Calculated properties

Calculations on the gas-phase reaction Ru(cymene)(chd) → Ru(cymene) + chd (chd: 1,3-cyclohexadiene, cymene: p-cymene) with a collision-limit estimate on ωB97M(2)//PBE0-D3(BJ) with Lindemann falloff (remark: not checked against measurements; far from the other functionals; the products need a change of spin) yield a log10 of an upper bound on the rate constant in s⁻¹ (300 °C, in 100 Pa of N2) of -15.9.

Calculations on gaseous MoH2Cl3⁻ (triplet, anion of: trichlorodihydridomolybdenum) with ωB97M-V//ωB97X-D3(BJ) (remark: the singlet is spin-contaminated, so the true gap may differ much) yield an electronic energy of the singlet relative to the triplet of 0.26 eV.

With LAK on r2SCAN geometries, we obtain for a Zn atom (bonded to 4 O; 2.73 Å from the defect) at interstitial H (charge -1; as H on metal; nearest metals In at 1.8 Å, Ga at 2.4 Å, Zn at 2.6 Å, Zn at 2.7 Å and Ga at 3.3 Å) in amorphous In-Ga-Zn-O (In:Ga:Zn = 1:1:4) (remark: such values missed their lab check; a learned potential made the glass; usually not the lowest form at this charge) a quadrupole coupling C_Q of ⁶⁷Zn of 28.5 MHz.

Calculations on the aqueous cleavage of the Si-Si bond of SiH2(OH)-SiH2BH3⁻ (a cluster model of boron-doped silicon) by HF (1 M etchant, 3 more waters treated explicitly, associative channel) with r2SCAN-D4/SMD//B3LYP-D4 (remark: this method missed its lab check; in ωB97M-V/SMD it lies below a neighboring minimum, so is no barrier from that side) yield a Gibbs energy of the first transition state relative to the separated reactants (Si-F forms and 2 H transfers, 25 °C) of 60.6 kJ/mol.